Simulation summary

* a free-standing (111) film of 6 cation layers cut from polar orthorhombic (Pca21) Hf0.5Zr0.5O2, polar axis c, Hf and Zr in alternate planes, with 1 × (OH⁻ added on the positive face and H⁺ added on the negative face), doped with 1 Ge for Hf per 45 Å² cell, dopants in the middle layers: one-shot HSE06 on r2SCAN+rVV10 orbitals and geometries (remark: not checked against measurements) solution energy (taking up rutile GeO2 and giving off monoclinic HfO2) 1.117 eV per Ge